Hg3PbS4 [P-43m] was studied in PET-OMAD-S (machine-learned potential), where its bulk modulus B equals 54 GPa.